rhombohedral Nb$_3$TaTiMo$_2$ (space group R3m, No. 160) ((1+1) SL) was studied in BEEF-vdW, where its E$_f$ equals -0.1 eV per atom.
monoclinic Sc$_2$MnFeCoAl (space group P2$_1$/m, No. 11) ((1+1) SL) was studied in DFT-PBEsol, where its density equals 5.591 g/cm3, its average nearest-neighbor distance ⟨d$_{NN}$⟩ equals 2.566 angstrom, its unit cell dimension a equals 4.943 angstrom, its unit-cell parameter b equals 4.821 angstrom, its lattice constant c equals 7.145 angstrom and its ∠(a, c) of the conventional cell equals 90.46 degrees.
orthorhombic TiVB$_2$ (space group Pmc2$_1$, No. 26) ((2+2) SL) was studied in WC, where its DOS within ~0.4 eV of E$_F$ equals 0.435 states/eV per atom.
Within r2SCAN+rVV10, trigonal HfZrNi$_2$Cu$_2$Al$_2$ (space group P$\bar{3}$m1, No. 164) ((2+2) SL) is found to have a cell volume per atom of 15 Å3/atom.
trigonal Ba$_2$AlGaSn$_2$H$_2$ (space group P3m1, No. 156) ((2+2) SL) was studied in DFT-PBEsol, where its cell volume per atom equals 23 Å3/atom.
Within v2-sregTM, a 2D sheet of PbZnSeTe (remark: doubtful) is found to have an electron affinity (EA) of 4.3 eV.
Within DFT-r2SCAN, cubic WCo$_4$Cu (space group F$\bar{4}$3m, No. 216) is found to have a calculated VBM–CBM gap of 0.0 eV.
orthorhombic YZn$_2$AlGa (space group Pma2, No. 28) ((2+2) SL) was studied in DFT-PBEsol, where its cell volume per atom equals 18 Å3/atom.
orthorhombic Rh$_{10}$SnPb (space group Cmmm, No. 65) ((2+2) SL) was studied in DFT-r2SCAN, where its mean Pb–neighbor distance (12 nearest neighbors) equals 2.811 angstrom.
Within DFT-r2SCAN, orthorhombic ZrTiTaVN$_2$ (space group Pmm2, No. 25) ((1+1) SL) is found to have a cell volume per atom of 13 Å3/atom.
wolframite-type MnMoO$_4$ (space group P2/c, No. 13) was studied in r2SCAN0 (remark: not the ground state), where its net magnetization equals 0.8 Bohr magnetons per atom.
Within TPSS, tetragonal PtMn$_4$ (space group I4/m, No. 87) (remark: not the ground state; doubtful) is found to have a DOS within ~0.4 eV of E$_F$ of 1.436 states/eV per atom.
monoclinic Li$_2$SiS$_3$ (space group Cc, No. 9) was studied in DFT-r2SCAN (remark: doubtful), where its m$_h$* (harmonic average over directions) equals 2.095 mₑ.
cubic Ca$_3$MgC (space group Pm$\bar{3}$m, No. 221) was studied in PET-MAD-S 1.6 (machine-learned potential), where its E$_f$ equals 0.1 eV per atom.
Within MVS, orthorhombic Ni$_2$SnSb (space group Amm2, No. 38) is found to have a DOS within ~0.4 eV of E$_F$ of 0.462 states/eV per atom.
Within DFT-r2SCAN, monoclinic BaSbO$_3$ (space group C2/m, No. 12) (remark: doubtful) is found to have a m$_h$* (harmonic average over directions) of 0.603 mₑ.